First-principles data

a 4-layer stack of BN in Ab Bc Cb Ba stacking, sites lettered from the bottom, anions in capitals by r2SCAN+rVV10 → in-plane lattice constant held at the single-layer value 2.498 Å
a 5-layer stack of WSe2 in AbA BaB CbC BaB AbA stacking, sites lettered from the bottom, anions in capitals by r2SCAN+rVV10 → in-plane lattice constant held at the single-layer value 3.303 Å
5-layer stack of MoS2 in AbA BcB CaC AbA CaC stacking, sites lettered from the bottom, anions in capitals by r2SCAN+rVV10 → in-plane lattice constant held at the single-layer value 3.171 Å, potential step (top vacuum minus bottom vacuum) -112.8 mV, 2D sheet polarization normal to the plane (positive toward the top) -0.999 pC/m
single-layer α-In₂Se₃, at +4% biaxial strain, relaxed from a polar start, fourfold metal below and sixfold above by r2SCAN meta-GGA (remark: not checked against measurements) → a-axis lattice constant 4.215 Å, thickness measured from the bottom atomic plane to the top atomic plane 6.54 Å, height of the middle anion above the metals' mean 0.442 Å, 2D sheet polarization normal to the plane (positive toward the top) -11.04 pC/m, electrostatic potential difference (top vacuum minus bottom vacuum) -1.247 V, mean in-plane 2D stress (positive if tensile) 3.49 N/m
5-layer stack of WS2 in AbA CaC AcA CaC AcA stacking, sites lettered from the bottom, anions in capitals by DFT-LDA (remark: not checked against measurements) → in-plane lattice constant held at the single-layer value 3.131 Å, potential step (top vacuum minus bottom vacuum) 79.1 mV, 2D sheet polarization normal to the plane (positive toward the top) 0.700 pC/m
a parallel bilayer of H-MoTe2 sliding from AbA BcB to AbA CaC stacking, under a vertical pressure of 8 GPa, sites lettered from the bottom, anions in capitals by r2SCAN+rVV10 (remark: not checked against measurements) → in-plane lattice constant held at the single-layer value 3.536 Å, change in the electrostatic potential rise from the vacuum below to the vacuum above 268.0 mV, switchable 2D polarization (half the absolute change in out-of-plane dipole moment per unit area) 1.187 pC/m, sliding energy barrier 85.20 meV per unit cell, interlayer slip barrier per unit interface area 7.867 meV Å⁻², maximum interfacial shear stress between the sliding layers 1920 MPa